Crystal	Space group	Case	Theory	Remark	Result
CdMgSn2O6	R3	+2.4% biaxial strain in the (11-20) plane, other dimensions held	PBE	-	directionally averaged hole effective mass (harmonic mean) 2.485 mₑ; energy difference ΔE with respect to the unstrained lattice 12.19 meV/atom; mean biaxial stress (tension positive) 6.121 GPa
Ca2CdF8Sn	P4mm, No. 99	-	PBE+D3(BJ)	-	directionally averaged hole effective mass (harmonic mean) 3.206 mₑ
InAlO3	C2/m	-	PBE	doubtful	directionally averaged hole effective mass (harmonic mean) 4.808 mₑ
Mg2Zn2S3Se	Amm2	+1% biaxial strain in the (100) plane	PW91	-	directionally averaged hole effective mass (harmonic mean) 0.507 mₑ
ordered W0.25Mo0.75S2	Imm2, No. 44	-	PBE+D3(BJ)	-	directionally averaged hole effective mass (harmonic mean) 0.692 mₑ
BiAsTa2O4S4	-	sheet, on the lattice of BiPTa2O4S4	PBEsol	-	directionally averaged hole effective mass (harmonic mean) 0.331 mₑ
theta-Al2O3	-	-3% biaxial strain parallel to (001)	r2SCAN	-	directionally averaged hole effective mass (harmonic mean) 3.817 mₑ; energy difference ΔE with respect to the unstrained lattice 22.37 meV/atom; mean biaxial stress (tension positive) -12.31 GPa
tetragonal SrZrO3	I4/mcm	-	PBE	-	directionally averaged hole effective mass (harmonic mean) 2.339 mₑ
α-MgCl2	R-3m	-	PBE	doubtful	directionally averaged hole effective mass (harmonic mean) 1.245 mₑ
Al3AsSb2	P-4m2, No. 115	under uniaxial strain of +2.25% in the [001] direction	PBE	-	directionally averaged hole effective mass (harmonic mean) 0.161 mₑ; energy difference ΔE with respect to the unstrained lattice 2.570 meV/atom; σ_uniaxial (tensile > 0) 1.359 GPa
O4Sn3Zn	P4mm, No. 99	P = 1 GPa	LDA	-	directionally averaged hole effective mass (harmonic mean) 0.923 mₑ
Ba2O6ScTa	P4/mmm, No. 123	-	PBEsol	-	directionally averaged hole effective mass (harmonic mean) 1.565 mₑ
AlLa2O6Sc	R-3, No. 148	+1% biaxial strain parallel to (0001)	PBEsol	-	directionally averaged hole effective mass (harmonic mean) 0.982 mₑ; energy difference ΔE with respect to the unstrained lattice 2.571 meV/atom; mean biaxial stress (tension positive) 3.685 GPa
pyrochlore La2O7Ti2	Fd-3m, No. 227	-	LDA	-	directionally averaged hole effective mass (harmonic mean) 0.644 mₑ
ordered GeZr0.5Ti0.5O3	P4/mmm, No. 123	-	PBEsol	doubtful	directionally averaged hole effective mass (harmonic mean) 1.577 mₑ
ordered Ge0.5Si0.5O2	F-43m, No. 216	in the SnSiO4 lattice	r2SCAN	doubtful	directionally averaged hole effective mass (harmonic mean) 1.829 mₑ
AlB7As8	Pmm2	-	r2SCAN+D4	-	directionally averaged hole effective mass (harmonic mean) 0.378 mₑ
ordered Mo0.5W0.5SSe	P-6m2, No. 187	-	rSCAN	-	directionally averaged hole effective mass (harmonic mean) 0.720 mₑ
Ge2SbScTe5	P3m1, No. 156	under uniaxial strain of +1% in the [11-20] direction	rev-vdW-DF2	-	directionally averaged hole effective mass (harmonic mean) 0.131 mₑ; energy difference ΔE with respect to the unstrained lattice 0.522 meV/atom; σ_uniaxial (tensile > 0) 0.608 GPa
GaO3Sc	C2/m, No. 12	-	PBEsol	doubtful	directionally averaged hole effective mass (harmonic mean) 1.991 mₑ
MnS	Cmc21	-	LDA	doubtful	directionally averaged hole effective mass (harmonic mean) 1.204 mₑ
LaSi2TaO8	I-4m2	-	PW91	doubtful	directionally averaged hole effective mass (harmonic mean) 1.256 mₑ
ordered Sn0.5Si0.5C	P3m1, No. 156	-	LDA	-	directionally averaged hole effective mass (harmonic mean) 0.531 mₑ
AsIn3P2	P6_3mc, No. 186	-	r2SCAN+rVV10	-	directionally averaged hole effective mass (harmonic mean) 0.167 mₑ